We ran r2SCAN+rVV10 on α-PbO2-type TiO2 with 1 La for Ti and 1 Cl for O in 16 formula units (lowest arrangement found, stress-free, space group P1) (remark: not checked against measurements; the α-PbO2-type cell is partly reconstructed; the α-PbO2-type cell's phonons weren't tested) and found that its smallest unit-cell parameter is 4.688 Å, its intermediate lattice parameter is 5.028 Å, its longest cell parameter is 5.521 Å, its formula-unit volume is 32.49 Å³ and its largest displacement magnitude u_max from ideal positions is 0.98 Å.

When (Pb, Ta) co-doped TiO2 in the α-PbO2 structure (1 Pb and 2 Ta on Ti sites per 16 f.u.) (lowest-energy configuration found, zero stress, space group P1) is calculated with r2SCAN+rVV10 (remark: not checked against measurements; the α-PbO2-type cell is partly reconstructed; the α-PbO2-type cell's phonons weren't tested), the smallest unit-cell parameter is 4.612 Å, the intermediate lattice parameter is 4.979 Å, the longest cell parameter is 5.548 Å, the formula-unit volume is 31.84 Å³ and the largest displacement magnitude u_max from ideal positions is 0.80 Å.

We ran r2SCAN+rVV10 on anatase TiO2 with 1 Ce for Ti in 16 formula units (stress-free, space group C2) (remark: not checked against measurements) and found that its smallest unit-cell parameter is 3.803 Å, its intermediate lattice parameter is 3.803 Å, its longest cell parameter is 9.711 Å, its formula-unit volume is 35.11 Å³ and its largest displacement magnitude u_max from ideal positions is 0.24 Å.